monoclinic Co3FeB4 (Pm, No. 6), -2.25% uniaxial strain along [010]; GGA-PBEsol; longest Fe bond length in the first coordination shell 2.111 Å; ⟨ε⊥⟩ 0.823 %
Co3Cu7 (Cm), on the lattice of Rh3Cu7; HSE06; net magnetization 0.6 μB/atom
tetragonal AlRh2W (P4/mmm, No. 123), -1% biaxial strain in the (100) plane; SCAN (remark: doubtful: the differences between the cells may be largely numerical noise or rounding); total energy per atom referenced to zero strain 7.064 meV per atom
orthorhombic bismuth tungstate (Bi2WO6) (Aea2, No. 41), -4.5% biaxial strain in the (001) plane; HSE06; calculated minimum direct band gap 3.246 eV; total energy per atom referenced to zero strain 35.59 meV per atom; direction-averaged in-plane stress σip (positive for tension) -9.620 GPa
rhombohedral Ga2NiFe4 (R-3m, No. 166), +0.75% biaxial strain in the (0001) plane; r²SCAN; near-Fermi-level density of states (DOS, window half-width ≈ 0.2 eV) 0.490 states/eV per atom; spin polarization near the Fermi level -25.12 %; maximum site-projected spin moment 2.637 μB; total energy per atom referenced to zero strain 1.415 meV per atom; direction-averaged in-plane stress σip (positive for tension) 2.635 GPa
orthorhombic CoPtMo (Cmmm, No. 65); GGA-PBEsol; B0 286 GPa
tetragonal Sn2GeSiN4 (I-4, No. 82), on the lattice of Zn2GeSiN4; GGA-PBEsol; near-Fermi-level density of states (DOS, window half-width ≈ 0.2 eV) 0.284 states/eV per atom
GeSnO3 (Pm-3m); HSE06; volume per atom 13 Å³ per atom